Q: What does HSE06 on r2SCAN geometries give for a Ga atom (bonded to 4 O; 3.85 Å from the defect) at an O vacancy holding one H (charge +1; as H on metal; the missing O was bonded to 2 Ga and 1 Zn; nearest metals Ga at 1.8 Å, Zn at 1.8 Å, Ga at 2.9 Å, Zn at 3.8 Å and Ga at 3.9 Å) in InGaZnO4 (amorphous) (remark: such values missed their lab check; a learned potential made the glass)?
A: The ⁷¹Ga quadrupolar coupling constant C_Q is 11.6 MHz.